Calculated properties

- β-silicon nitride, complex of an aluminum-on-silicon substitution and a nitrogen vacancy ($\mathrm{Al_{Si}}$–$\mathrm{V_{N}}$), 3-coordinate N site, mean N–Si bond length 1.73 Å, spin-only moments 0 μB (charge +2) and 1 μB (charge +1): HISS + one-dimensional multiphonon theory with HSE06 coupling (remark: one charge is never the lowest (negative U); from an extrapolated curve; other routes probably dominate; such values missed their lab check badly, and real capture can be far faster) direct multiphonon capture cross-section at 300 K (electron capture at charge +2) 4.9e-23 cm²
- cubic yttria (space group No. 206), antimony-on-yttrium substitution ($\mathrm{Sb_{Y}}$), Y sublattice position coordinated by 6 O atoms, mean separation 2.28 Å, total spin magnetization 0 μB (charge state 0), 1 μB (charge state -1), metastable state of the 0 defect: r2SCAN + one-dimensional multiphonon theory with HSE06 coupling (remark: one charge is never the lowest (negative U); one vibration describes it poorly; from an extrapolated curve; such values missed their lab check badly, and real capture can be far faster) direct multiphonon capture cross-section at 300 K (electron capture at charge 0) 1.7e-17 cm²